crystal & system & method & remark & C 1s core-level binding energy (CLBE, from the surface's pre-adsorption vacuum level, aligned to one measured peak) [eV] \\
\hline
hydroxyl-covered (0001) face of alpha-Al$_2$O$_3$ bearing 15.3 bridged OH groups per square nanometre & C atom (in a molecule with no bond to the surface; bonded to 2 C and S) of intact adsorbed PhSH, coverage 0.73 per nm² & PBEsol ΔSCF on r2SCAN+rVV10 geometries & its lab check passed, but had no case like this & 290.11 \\
(101) face of alpha-cristobalite SiO$_2$ carrying 4.9 hydroxyls per square nanometre as single silanols & C atom (in C4H12NO3Si; bonded to 3 H and C; C-C 1.51 Å) of the adsorbed product of the step O-SiH2(NEt2)* + O3 → O-SiH2(NEtCHMe-OOOH)* (earlier: SiH2(NEt2)2 binds at O-H and loses NEt2 as HNEt2), coverage 0.61 per nm² & PBEsol ΔSCF on r2SCAN+rVV10 geometries & its lab check passed, but had no case like this; the product may have lower forms & 290.81 \\